Within PBEsol, the band of the rock of CH3 bonded to N (mixed with the symmetric N-C stretch of CH3 bonded to N; the 5th highest in wavenumber of 5 such; one mode per cell) at the reacting site after the step O-H* + SiMe2(NMe2)2 → O-SiMe(NMe2)2* + CH4 on OH-terminated α-cristobalite SiO₂(101) with 4.9 single Si-OH groups per nm² (cell area 1.6 nm²) (remark: not checked against measurements; the product may have lower forms; rough, from few k-points) is found to have an infrared intensity (per cell, summed over both in-plane directions) of 98 km/mol.